* Sr2ZrTiO6 (Fm-3m): DFT (PBEsol) mean atomic volume 13 Å^3/atom
* TiRuO3 (R3c), -1% axial strain in the [0001] direction: r2SCAN meta-GGA mean atomic volume 10 Å^3/atom
* ordered WGe0.2Si1.8 (Fmm2): DFT (PBE) mean atomic volume 14 Å^3/atom
* β-germanium(IV) nitride (P6_3/m), +2.4% axial strain in the [1-100] direction: DFT (PBEsol) mean atomic volume 12 Å^3/atom